Computed values

TM predicts that Al3VZr2 (space group R-3m) (uniaxial strain ∥ [0001]: -1.2%) has a total magnetic moment per atom of 0.10 μB/atom.
r²SCAN gives PdAuNiCr (space group Pmmm) a total magnetic moment per atom of 0.82 μB/atom.
LDA predicts that Zn2FePd3 (space group P4/mmm) (at the lattice parameters of Pd3FeCu2) has a total magnetic moment per atom of 0.54 μB/atom.
HSE03 gives τ-MnAl (space group P4/mmm) (-2.4% biaxial strain in the (110) plane) a total magnetic moment per atom of 1.80 μB/atom.
r²SCAN gives NaEu4Ba (space group P4/mmm) a total magnetic moment per atom of 5.37 μB/atom.
AM05 gives Ni3V2O8 (space group P-1) a total magnetic moment per atom of 0.31 μB/atom.
AM05 gives Al8CoFeCr2 (space group I4/mmm) (remark: not the ground state) a total magnetic moment per atom of 0.36 μB/atom.
rMS-RPBEl gives D03 Fe3Ga (space group Fm-3m) (at 2 GPa) a total magnetic moment per atom of 1.72 μB/atom.